First-principles data

[r²SCAN+rVV10] trigonal TiTe2(0001) on top of tetragonal SrCu2O2(100) (remark: this method failed a lab check: work of separation): work of separation per unit area = 0.659 J m-2
[r²SCAN+rVV10] hexagonal Mg(0001) on top of B2 ThTe(110): work of separation per unit area = 1.22 J m-2, closest atomic contact across the interface = 3.02 Å, contact potential V_c = 1.24 eV